Q: What does hybrid DFT (HSE06) give for nitrogen at the oxygen position paired with lithium at the gallium position (N_O–Li_Ga) in monoclinic gallia (global-minimum configuration found for each charge state) (remark: the supercell may bias an open shell's anisotropy; not checked against measurements)?
A: The change in formation energy at a hydrostatic volume change of -1.5% (charge +2, Fermi level at the valence band top) is 69 meV, the change in formation energy at a hydrostatic volume change of +1.5% (charge +2, Fermi level at the valence band top) is -84 meV, the change in formation energy at -2% biaxial strain in the (001) plane (charge +2, Fermi level at the valence band top) is 211 meV, the change in formation energy at +2% biaxial strain in the (001) plane (charge +2, Fermi level at the valence band top) is -172 meV, the change in formation energy at -1% strain under uniaxial stress along [100] (charge +2, Fermi level at the valence band top) is 56 meV and the change in formation energy at +1% strain under uniaxial stress along [100] (charge +2, Fermi level at the valence band top) is -63 meV.

Q: What does hybrid DFT (HSE06) give for yttrium at the silicon position (Y_Si) in 4H-carborundum (global-minimum configuration found for each charge state) (remark: the spin is unsure; not checked against measurements)?
A: The change in formation energy at a hydrostatic volume change of -1.5% (charge +1, Fermi level at the valence band top) is 294 meV, the change in formation energy at a hydrostatic volume change of +1.5% (charge +1, Fermi level at the valence band top) is -288 meV, the change in formation energy at -2% biaxial strain in the (001) plane (charge +1, Fermi level at the valence band top) is 852 meV, the change in formation energy at +2% biaxial strain in the (001) plane (charge +1, Fermi level at the valence band top) is -698 meV, the change in formation energy at -1% strain under uniaxial stress along [100] in the most favourable orientation (charge +1, Fermi level at the valence band top) is 209 meV and the change in formation energy at +1% strain under uniaxial stress along [100] in the most favourable orientation (charge +1, Fermi level at the valence band top) is -135 meV.

Task: estimate the hybrid DFT (HSE06) result for a substitutional gallium impurity (Ga_C) in diamond (carbon) (global-minimum configuration found for each charge state).
Answer: change in formation energy at a hydrostatic volume change of -1.5% (charge +1, Fermi level at the valence band top) 477 meV, change in formation energy at a hydrostatic volume change of +1.5% (charge +1, Fermi level at the valence band top) -466 meV, change in formation energy at -2% biaxial strain in the (001) plane in the most favourable orientation (charge +1, Fermi level at the valence band top) 1104 meV, change in formation energy at -1% strain under uniaxial stress along [110] in the most favourable orientation (charge +1, Fermi level at the valence band top) 286 meV and change in formation energy at +1% strain under uniaxial stress along [110] in the most favourable orientation (charge +1, Fermi level at the valence band top) -268 meV

Q: What does hybrid DFT (HSE06) give for fluorine in an interstitial position paired with a single vacancy (F_i–Vac_Si) in diamond cubic elemental silicon (space group Fd-3m, #227) (global-minimum configuration found for each charge state)?
A: The change in formation energy at a hydrostatic volume change of -1.5% (charge +1, Fermi level at the valence band top) is -34 meV and the change in formation energy at +2% biaxial strain in the (001) plane in the most favourable orientation (charge +1, Fermi level at the valence band top) is 44 meV.

Q: What does hybrid DFT (HSE06) give for As on Ge's site next to a vacancy of Ge in rutile GeO2 (space group P42/mnm) (in its lowest form at each charge) (remark: the supercell may bias an open shell's anisotropy; not checked against measurements)?
A: The change in formation energy at a hydrostatic volume change of -1.5% (charge -2, Fermi level at the valence band top) is 103 meV, the change in formation energy at a hydrostatic volume change of +1.5% (charge -2, Fermi level at the valence band top) is -119 meV, the change in formation energy at -2% biaxial strain in the (001) plane (charge -2, Fermi level at the valence band top) is 292 meV, the change in formation energy at +2% biaxial strain in the (001) plane (charge -2, Fermi level at the valence band top) is -349 meV, the change in formation energy at -1% strain under uniaxial stress along [100] in the most favourable orientation (charge -2, Fermi level at the valence band top) is 43 meV and the change in formation energy at +1% strain under uniaxial stress along [100] in the most favourable orientation (charge -2, Fermi level at the valence band top) is -47 meV.

Q: What does hybrid DFT (HSE06) give for titanium at the aluminum position paired with lithium at the aluminum position (Ti_Al–Li_Al) in wurtzite aluminium nitride (space group P6_3mc, #186) (global-minimum configuration found for each charge state) (remark: not checked against measurements)?
A: The change in formation energy at a hydrostatic volume change of -1.5% (charge -2, Fermi level at the valence band top) is 153 meV, the change in formation energy at a hydrostatic volume change of +1.5% (charge -2, Fermi level at the valence band top) is -161 meV, the change in formation energy at -2% biaxial strain in the (001) plane (charge -2, Fermi level at the valence band top) is 855 meV, the change in formation energy at +2% biaxial strain in the (001) plane (charge -2, Fermi level at the valence band top) is -952 meV, the change in formation energy at -1% strain under uniaxial stress along [100] in the most favourable orientation (charge -2, Fermi level at the valence band top) is 162 meV and the change in formation energy at +1% strain under uniaxial stress along [100] in the most favourable orientation (charge -2, Fermi level at the valence band top) is -174 meV.

Task: estimate the hybrid DFT (HSE06) result for molybdenum at the hafnium position (Mo_Hf) in monoclinic hafnium dioxide (global-minimum configuration found for each charge state) (remark: the supercell may bias an open shell's anisotropy; not checked against measurements).
Answer: change in formation energy at a hydrostatic volume change of -1.5% (charge -1, Fermi level at the valence band top) 59 meV, change in formation energy at a hydrostatic volume change of +1.5% (charge -1, Fermi level at the valence band top) -38 meV, change in formation energy at -2% biaxial strain in the (001) plane (charge -1, Fermi level at the valence band top) 82 meV, change in formation energy at +2% biaxial strain in the (001) plane (charge -1, Fermi level at the valence band top) -56 meV, change in formation energy at -1% strain under uniaxial stress along [100] (charge -1, Fermi level at the valence band top) 62 meV and change in formation energy at +1% strain under uniaxial stress along [100] (charge -1, Fermi level at the valence band top) -60 meV

Task: estimate the hybrid DFT (HSE06) result for Mg on Ga's site next to O on N's site in wurtzite GaN (space group P63mc) (in its lowest form at each charge) (remark: not checked against measurements).
Answer: change in formation energy at a hydrostatic volume change of -1.5% (charge 0) 44 meV, change in formation energy at a hydrostatic volume change of +1.5% (charge 0) -45 meV, change in formation energy at -2% biaxial strain in the (001) plane (charge 0) 102 meV, change in formation energy at +2% biaxial strain in the (001) plane (charge 0) -134 meV, change in formation energy at -1% strain under uniaxial stress along [100] in the most favourable orientation (charge 0) 17 meV and change in formation energy at +1% strain under uniaxial stress along [100] in the most favourable orientation (charge 0) -23 meV

Q: What does hybrid DFT (HSE06) give for antisite oxygen on the nitrogen sublattice paired with fluorine at the oxygen position (O_N–F_O) in disilicon dinitride oxide (space group Cmc2_1, #36) (global-minimum configuration found for each charge state) (remark: not checked against measurements)?
A: The change in formation energy at a hydrostatic volume change of -1.5% (charge 0) is -38 meV, the change in formation energy at a hydrostatic volume change of +1.5% (charge 0) is 43 meV, the change in formation energy at -2% biaxial strain in the (001) plane (charge 0) is -173 meV, the change in formation energy at +2% biaxial strain in the (001) plane (charge 0) is 134 meV, the change in formation energy at -1% strain under uniaxial stress along [100] (charge 0) is -121 meV and the change in formation energy at +1% strain under uniaxial stress along [100] (charge 0) is 115 meV.

Task: estimate the hybrid DFT (HSE06) result for a vacancy of Mg in MgO (space group Fm-3m) (in its lowest form at each charge) (remark: the supercell may bias an open shell's anisotropy; not checked against measurements).
Answer: change in formation energy at a hydrostatic volume change of -1.5% (charge -1, Fermi level at the valence band top) 42 meV, change in formation energy at a hydrostatic volume change of +1.5% (charge -1, Fermi level at the valence band top) -48 meV, change in formation energy at -2% biaxial strain in the (001) plane in the most favourable orientation (charge -1, Fermi level at the valence band top) -26 meV, change in formation energy at +2% biaxial strain in the (001) plane in the most favourable orientation (charge -1, Fermi level at the valence band top) -172 meV, change in formation energy at -1% strain under uniaxial stress along [110] in the most favourable orientation (charge -1, Fermi level at the valence band top) -25 meV and change in formation energy at +1% strain under uniaxial stress along [110] in the most favourable orientation (charge -1, Fermi level at the valence band top) -78 meV

Task: estimate the hybrid DFT (HSE06) result for interstitial Pt in beta-Si3N4 (space group P63/m) (in its lowest form at each charge) (remark: the supercell may bias an open shell's anisotropy; not checked against measurements).
Answer: change in formation energy at a hydrostatic volume change of -1.5% (charge +1, Fermi level at the valence band top) 88 meV, change in formation energy at a hydrostatic volume change of +1.5% (charge +1, Fermi level at the valence band top) -83 meV, change in formation energy at -2% biaxial strain in the (001) plane (charge +1, Fermi level at the valence band top) 247 meV, change in formation energy at +2% biaxial strain in the (001) plane (charge +1, Fermi level at the valence band top) -188 meV, change in formation energy at -1% strain under uniaxial stress along [100] in the most favourable orientation (charge +1, Fermi level at the valence band top) -49 meV and change in formation energy at +1% strain under uniaxial stress along [100] in the most favourable orientation (charge +1, Fermi level at the valence band top) -102 meV

Task: estimate the hybrid DFT (HSE06) result for a zinc vacancy defect paired with fluorine at the oxygen position (Vac_Zn–F_O) in zincite (zinc monoxide) (global-minimum configuration found for each charge state) (remark: not checked against measurements).
Answer: change in formation energy at a hydrostatic volume change of -1.5% (charge 0) 64 meV, change in formation energy at a hydrostatic volume change of +1.5% (charge 0) -82 meV, change in formation energy at -2% biaxial strain in the (001) plane (charge 0) 68 meV, change in formation energy at +2% biaxial strain in the (001) plane (charge 0) -167 meV, change in formation energy at -1% strain under uniaxial stress along [100] in the most favourable orientation (charge 0) 2 meV and change in formation energy at +1% strain under uniaxial stress along [100] in the most favourable orientation (charge 0) -26 meV